Crystal	System	Method	Shortest S–Ni interatomic distance [Å]	q$_{Bader}$(S solute) [e]	Grain boundary expansion relative to the clean boundary, measured along the boundary normal [Å]
S substituting for Al at the Σ5 (210)[001] symmetric tilt grain boundary in CsCl-type NiAl	5.45 solute atoms per nm²	r2SCAN meta-GGA	2.20	-0.64	-0.07